Ta_i in 4H-SiC (4H polytype, charge +1, atom: Ta with 6 C at 2.12 to 2.47 Å and 6 Si at 2.26 to 2.65 Å, part of the defect) was studied in PBEsol ΔSCF on r2SCAN geometries (remark: such values missed their lab check, which had only other elements; the frozen core may make Ta's shifts 10 to 20% too large), where its Ta 4f XPS chemical shift vs. Ta on the Si site (q = +1) equals -2.27 eV.